{"compound": "GaLu5S9", "space_group": "P-1", "system": "point defect Mg_Ga", "method": "DD-RSH-CAM", "ε(+3/+1) − Ev [eV]": 0.82, "Ec − ε(+3/+1) [eV]": 2.49, "ε(+1/−1) − Ev [eV]": 0.84, "Ec − ε(+1/−1) [eV]": 2.46}